Computed values

With harmonic transition-state theory on rev-vdW-DF2, we obtain for the reaction SiHCl₃* → SiCl₃* + H* on Si-terminated CoSi₂(111) precovered with 6.3 CH₂CHCH₂ per nm² (in-plane cell area 1.12 nm²) (remark: this method missed its lab check on clean surfaces' barriers; the surface itself rearranges; the barrier may be too high, as the path starts above the reactants' lowest state; the layer rearranges into a higher form than its reference, and a lower one may exist; the search may have missed a lower arrangement of the layer; the barrier may be too low, as DFT didn't follow the whole path; may be too fast, as any rise to the separated fragments isn't counted) a base-10 logarithm of the forward reaction rate constant in s⁻¹ at 200 °C of -9.8, a base-10 logarithm of the forward reaction rate constant in s⁻¹ at 300 °C of -5.9 and a base-10 logarithm of the forward reaction rate constant in s⁻¹ at 400 °C of -3.2.

Calculations on the Langmuir–Hinshelwood step Al(N(CH₃)₂)2* + NiCl₂* → Al(N(CH₃)₂)2Cl* + NiCl* on the Al-terminated NiAl(100) slab with harmonic transition-state theory on RPBE//rev-vdW-DF2 (remark: the saddle is only one stage's, and another may be higher; DFT didn't follow the whole path) yield a log₁₀(k_1/s⁻¹), forward step, per site with θ = 1 for each adsorbed reactant, T = 200 °C of 7.7, a log₁₀(k_1/s⁻¹), forward step, per site with θ = 1 for each adsorbed reactant, T = 300 °C of 8.8, a log₁₀(k_1/s⁻¹), forward step, per site with θ = 1 for each adsorbed reactant, T = 400 °C of 9.5 and a common logarithm of the rate constant of the back reaction in s⁻¹ per site, at 300 °C and unit coverages of 6.2.

With harmonic transition-state theory on r2SCAN+rVV10//rev-vdW-DF2, we obtain for the reaction Ru(dmpd)2* → Ru(CH3C(CH2)CHC(CH2)CH2)(dmpd)* + H* on Ru(10-15) precovered with 11.8 H per nm² (1.69 nm² cell, dmpd: 2,4-dimethylpentadienyl) (remark: the same calculation in rev-vdW-DF2 missed its lab check on clean surfaces' barriers; an adsorbed state may be short-lived; may be too fast, as any rise to the separated fragments isn't counted) a base-10 logarithm of the forward reaction rate constant in s⁻¹ at 200 °C of 6.6, a base-10 logarithm of the forward reaction rate constant in s⁻¹ at 300 °C of 7.7 and a base-10 logarithm of the forward reaction rate constant in s⁻¹ at 400 °C of 8.5.

With harmonic transition-state theory on rev-vdW-DF2, we obtain for the dissociation of adsorbed HCOOH into adsorbed CHOH and O on CO-precovered Mo(321) (9.0 CO per nm²) (in-plane cell area 1.11 nm²) (remark: this method missed its lab check on clean surfaces' barriers; the surface itself rearranges; the layer has a lower arrangement that the search missed; the barrier may be too high, as the path starts above the reactants' lowest state; the layer rearranges into a higher form than its reference, and a lower one may exist; the search may have missed a lower arrangement of the layer) a base-10 logarithm of the forward reaction rate constant in s⁻¹ at 200 °C of 6.5, a base-10 logarithm of the forward reaction rate constant in s⁻¹ at 300 °C of 7.6 and a base-10 logarithm of the forward reaction rate constant in s⁻¹ at 400 °C of 8.3.

With harmonic transition-state theory on optB88-vdW//rev-vdW-DF2, we obtain for the surface step Rh(acac)(CO)₂* → Rh(acac)(CO)* + CO* on H-precovered Rh(211) (11.2 H/nm²) (1.78 nm² cell, acac: acetylacetonate) (remark: the same calculation in rev-vdW-DF2 missed its lab check on clean surfaces' barriers; may be too fast, as any rise to the separated fragments isn't counted) a base-10 logarithm of the forward reaction rate constant in s⁻¹ at 200 °C of 11.7, a base-10 logarithm of the forward reaction rate constant in s⁻¹ at 300 °C of 11.9, a base-10 logarithm of the forward reaction rate constant in s⁻¹ at 400 °C of 12.1 and a base-10 logarithm of the reaction probability per incident gas molecule at 300 °C, if not blocked by the layer of 0.0.

With harmonic transition-state theory on rev-vdW-DF2, we obtain for the reaction H2* + I* → HI* + H* on Al-terminated D023-ZrAl3(110) (remark: this method missed its lab check on barriers) a log₁₀(k_1/s⁻¹), forward step, per site with θ = 1 for each adsorbed reactant, T = 200 °C of -5.3, a log₁₀(k_1/s⁻¹), forward step, per site with θ = 1 for each adsorbed reactant, T = 300 °C of -2.7, a log₁₀(k_1/s⁻¹), forward step, per site with θ = 1 for each adsorbed reactant, T = 400 °C of -0.8 and a common logarithm of the rate constant of the back reaction in s⁻¹ per site, at 300 °C and unit coverages of 11.5.

With harmonic transition-state theory on rev-vdW-DF2, we obtain for Al(CH₃)₂Cl* → Al(CH₃)Cl* + CH₃* on aluminum-terminated θ-CuAl₂(001) with 2.2 preadsorbed dimethylaminopropoxide/nm² (1.83 nm² cell, dmap: 1-dimethylamino-2-propoxide) (remark: this method missed its lab check on clean surfaces' barriers; the surface itself rearranges; the layer rearranges into a higher form than its reference, and a lower one may exist; getting through the layer probably has a higher barrier; may be too fast, as any rise to the separated fragments isn't counted) a base-10 logarithm of the forward reaction rate constant in s⁻¹ at 200 °C of 5.1, a base-10 logarithm of the forward reaction rate constant in s⁻¹ at 300 °C of 6.5, a base-10 logarithm of the forward reaction rate constant in s⁻¹ at 400 °C of 7.4 and a base-10 logarithm of the reaction probability per incident gas molecule at 300 °C, if not blocked by the layer of -0.7.

With harmonic transition-state theory on RPBE//rev-vdW-DF2, we obtain for the reaction Ti(N(CH3)2)Cl* → Ti(N(CH3)2)* + Cl* on Si/Ti-terminated C54-TiSi2(131) (axes a < b < c) (remark: the saddle has no imaginary mode on a rigid slab) a base-10 logarithm of the forward reaction rate constant in s⁻¹ at 200 °C of -1.8, a base-10 logarithm of the forward reaction rate constant in s⁻¹ at 300 °C of 0.7, a base-10 logarithm of the forward reaction rate constant in s⁻¹ at 400 °C of 2.5 and a common logarithm of the rate constant of the back reaction in s⁻¹ per site, at 300 °C and unit coverages of 9.5.

With harmonic transition-state theory on rev-vdW-DF2, we obtain for the reaction SiH3CH3* → CH3* + SiH3* on Si-terminated tetragonal MoSi2(112) precovered with 4.0 PF3 per nm² (1.24 nm² cell) (remark: this method missed its lab check on clean surfaces' barriers; the surface itself rearranges; the layer rearranges into a lower form than its reference; the layer has a lower arrangement that the search missed; counts from the reactant's rearranged layer; the top may be too high, as its layer is in a higher form than the reactant's; the search may have missed a lower arrangement of the layer; only an estimate, as no saddle converged) a base-10 logarithm of the forward reaction rate constant in s⁻¹ at 200 °C of -10.5, a base-10 logarithm of the forward reaction rate constant in s⁻¹ at 300 °C of -6.6 and a base-10 logarithm of the forward reaction rate constant in s⁻¹ at 400 °C of -3.9.

With harmonic transition-state theory on RPBE//rev-vdW-DF2, we obtain for the reaction iPr-dad* → CH3CH(CH3)NCHCH* + CH3CH(CH3)N* on Ni/Si-terminated NiSi(010) (axes b < a < c) (iPr-dad: 1,4-diisopropyl-1,4-diazabutadiene) (remark: may include a sideways shift of the top layer, which this method favours) a base-10 logarithm of the forward reaction rate constant in s⁻¹ at 200 °C of 7.3, a base-10 logarithm of the forward reaction rate constant in s⁻¹ at 300 °C of 8.4, a base-10 logarithm of the forward reaction rate constant in s⁻¹ at 400 °C of 9.1, a common logarithm of the rate constant of the back reaction in s⁻¹ per site, at 300 °C and unit coverages of -1.0 and a log10 of the reactive uptake coefficient per gas-surface collision at T = 300 °C of -1.1.

With harmonic transition-state theory on rev-vdW-DF2, we obtain for Co(CO)₄* → Co(CO)₃* + CO* on the (100) face of CoSi, Co/Si-terminated, with 3.4 CO nm⁻² preadsorbed (in-plane cell area 1.17 nm²) (remark: this method missed its lab check on clean surfaces' barriers; it may split as it lands; only an estimate, as no saddle converged; may be too fast, as any rise to the separated fragments isn't counted) a base-10 logarithm of the forward reaction rate constant in s⁻¹ at 200 °C of 12.4, a base-10 logarithm of the forward reaction rate constant in s⁻¹ at 300 °C of 12.6 and a base-10 logarithm of the forward reaction rate constant in s⁻¹ at 400 °C of 12.7.

Calculations on the reaction cyclo[C(CH3)CH2CH2CHCH]* → MeCpH* + H* on Si-terminated HfSi(210) (axes b < c < a) (MeCpH: 1-methylcyclopentadiene) with harmonic transition-state theory on r2SCAN+rVV10//rev-vdW-DF2 (remark: the same calculation in rev-vdW-DF2 missed its lab check on barriers) yield a base-10 logarithm of the forward reaction rate constant in s⁻¹ at 200 °C of 7.8, a base-10 logarithm of the forward reaction rate constant in s⁻¹ at 300 °C of 8.8, a base-10 logarithm of the forward reaction rate constant in s⁻¹ at 400 °C of 9.5 and a common logarithm of the rate constant of the back reaction in s⁻¹ per site, at 300 °C and unit coverages of 8.1.

With harmonic transition-state theory on r2SCAN+rVV10//rev-vdW-DF2, we obtain for the reaction Hf(MeCp)(NH2)* + H* → Hf(NH2)* + MeCpH* on Hf/N-terminated HfN(100) (MeCpH: 1-methylcyclopentadiene) (remark: the same calculation in rev-vdW-DF2 missed its lab check on barriers; only an estimate, as no saddle converged) a log₁₀(k_1/s⁻¹), forward step, per site with θ = 1 for each adsorbed reactant, T = 200 °C of -27.4, a log₁₀(k_1/s⁻¹), forward step, per site with θ = 1 for each adsorbed reactant, T = 300 °C of -20.3, a log₁₀(k_1/s⁻¹), forward step, per site with θ = 1 for each adsorbed reactant, T = 400 °C of -15.2 and a common logarithm of the rate constant of the back reaction in s⁻¹ per site, at 300 °C and unit coverages of -1.7.

Calculations on the H₂O* + O* → 2 OH* step on the (211) surface of Ir, precovered with 9.1 O per nm² (in-plane cell area 1.09 nm²) with harmonic transition-state theory on optB88-vdW//rev-vdW-DF2 (remark: the same calculation in rev-vdW-DF2 missed its lab check on clean surfaces' barriers; the layer rearranges into a higher form than its reference, and a lower one may exist; the layer has a lower arrangement that the search missed; the search may have missed a lower arrangement of the layer) yield a log₁₀(k_1/s⁻¹), forward step, per site with θ = 1 for each adsorbed reactant, T = 200 °C of 10.2, a log₁₀(k_1/s⁻¹), forward step, per site with θ = 1 for each adsorbed reactant, T = 300 °C of 10.6, a log₁₀(k_1/s⁻¹), forward step, per site with θ = 1 for each adsorbed reactant, T = 400 °C of 10.9 and a common logarithm of the rate constant of the back reaction in s⁻¹ per site, at 300 °C and unit coverages of 11.6.

Calculations on the step AlF(ad) + H(ad) → HF(ad) + Al(ad) on the Pt (111) facet with harmonic transition-state theory on RPBE//rev-vdW-DF2 (remark: no saddle, and the path may rise further) yield a log₁₀(k_1/s⁻¹), forward step, per site with θ = 1 for each adsorbed reactant, T = 200 °C of -10.1, a log₁₀(k_1/s⁻¹), forward step, per site with θ = 1 for each adsorbed reactant, T = 300 °C of -5.5, a log₁₀(k_1/s⁻¹), forward step, per site with θ = 1 for each adsorbed reactant, T = 400 °C of -2.4 and a common logarithm of the rate constant of the back reaction in s⁻¹ per site, at 300 °C and unit coverages of 13.1.

With harmonic transition-state theory on rev-vdW-DF2, we obtain for the reaction AlCl2* + CuI* → AlCl2I* + Cu* on Al/Cu-terminated η2-CuAl(001) (axes b < c < a) (remark: this method missed its lab check on barriers; the saddle is only one stage's, and another may be higher; DFT didn't follow the whole path) a log₁₀(k_1/s⁻¹), forward step, per site with θ = 1 for each adsorbed reactant, T = 200 °C of 8.0, a log₁₀(k_1/s⁻¹), forward step, per site with θ = 1 for each adsorbed reactant, T = 300 °C of 8.7, a log₁₀(k_1/s⁻¹), forward step, per site with θ = 1 for each adsorbed reactant, T = 400 °C of 9.3 and a common logarithm of the rate constant of the back reaction in s⁻¹ per site, at 300 °C and unit coverages of 11.7.

With harmonic transition-state theory on r2SCAN+rVV10//rev-vdW-DF2, we obtain for the surface reaction SiH₄* + F* ⟶ SiH₃* + HF* over Si-terminated Mo₃Si(110) with 17.7 nm⁻² of preadsorbed F (in-plane cell area 1.35 nm²) (remark: the same calculation in rev-vdW-DF2 missed its lab check on clean surfaces' barriers; the surface itself rearranges; it may split as it lands; the layer rearranges into a higher form than its reference, and a lower one may exist; only an estimate, as no saddle converged) a log₁₀(k_1/s⁻¹), forward step, per site with θ = 1 for each adsorbed reactant, T = 200 °C of -16.7, a log₁₀(k_1/s⁻¹), forward step, per site with θ = 1 for each adsorbed reactant, T = 300 °C of -11.7 and a log₁₀(k_1/s⁻¹), forward step, per site with θ = 1 for each adsorbed reactant, T = 400 °C of -8.1.

With harmonic transition-state theory on rev-vdW-DF2, we obtain for AlClF₂_ads → AlClF_ads + F_ads on aluminum-terminated Ni₂Al₃(101̄1) (remark: this method missed its lab check on barriers) a base-10 logarithm of the forward reaction rate constant in s⁻¹ at 200 °C of 7.6, a base-10 logarithm of the forward reaction rate constant in s⁻¹ at 300 °C of 8.6, a base-10 logarithm of the forward reaction rate constant in s⁻¹ at 400 °C of 9.3, a common logarithm of the rate constant of the back reaction in s⁻¹ per site, at 300 °C and unit coverages of 11.1 and a log10 of the reactive uptake coefficient per gas-surface collision at T = 300 °C of 0.0.

Calculations on the reaction Al(C₂H₅)₃* → Al(C₂H₅)₂* + C₂H₅* on Al/Ir-terminated IrAl(110) precovered with 9.8 F per nm² (in-plane cell area 1.02 nm²) with harmonic transition-state theory on optB88-vdW//rev-vdW-DF2 (remark: the same calculation in rev-vdW-DF2 missed its lab check on clean surfaces' barriers; the surface itself rearranges; an adsorbed state may be short-lived; it may split as it lands; the layer has a lower arrangement that the search missed; the saddle has no imaginary mode on a rigid slab; the search may have missed a lower arrangement of the layer; may include a further rebuilding of the surface; may be too fast, as any rise to the separated fragments isn't counted) yield a base-10 logarithm of the forward reaction rate constant in s⁻¹ at 200 °C of 12.6, a base-10 logarithm of the forward reaction rate constant in s⁻¹ at 300 °C of 12.6 and a base-10 logarithm of the forward reaction rate constant in s⁻¹ at 400 °C of 12.6.

Calculations on the reaction SiH2Cl2* → SiH2Cl* + Cl* on Si-terminated PtSi(011) (axes b < a < c) precovered with 4.4 PF3 per nm² (in-plane cell area 1.58 nm²) with harmonic transition-state theory on rev-vdW-DF2 (remark: this method missed its lab check on clean surfaces' barriers; the layer has a lower arrangement that the search missed; the surface itself rearranges; the layer rearranges into a higher form than its reference, and a lower one may exist; the search may have missed a lower arrangement of the layer) yield a base-10 logarithm of the forward reaction rate constant in s⁻¹ at 200 °C of 4.1, a base-10 logarithm of the forward reaction rate constant in s⁻¹ at 300 °C of 5.4, a base-10 logarithm of the forward reaction rate constant in s⁻¹ at 400 °C of 6.3 and a base-10 logarithm of the reaction probability per incident gas molecule at 300 °C, if not blocked by the layer of -8.5.